DFT results

With DFT-PBEsol, we obtain for the (100) surface of Ni2Pt3Co (space group No. 12) (thickness t = 19.4 Å) a work function of 5.37 eV.

With DFT-r2SCAN, we obtain for the (100) surface of CoCaSi (space group No. 129) (thickness t = 13.5 Å) a work function of 3.42 eV.

With r2SCAN+D3(BJ), we obtain for a sheet of WReSSe3 (space group Pmn21) (1 layer) (remark: doubtful: the cells may differ in a second way, such as a distortion that only some of them made, so their differences needn't come from the stated change) a work function of 4.40 eV.

With r2SCAN+D3(BJ)-ATM, we obtain for the (001) surface of AlCu2 (space group No. 141) (thickness t = 22.2 Å) a work function of 4.45 eV.

With HSE12s, we obtain for the (0001) surface of Zn6CuHf2 (space group No. 164) (thickness t = 11.1 Å) a work function of 4.42 eV.

With DFT-r2SCAN, we obtain for the (100) surface of Ca2Pd3 (space group P4/mbm) (14.0 Å film) a work function of 3.15 eV.

Calculations on the (11-20) surface of MgLaAu2Zn2 (space group P-3m1) (6.7 Å film) with AM05 yield a work function of 3.40 eV.

With DFT-HSE06, we obtain for the (001) surface of Pd5Pt2 (space group No. 12) (thickness t = 12.2 Å) a work function of 4.94 eV.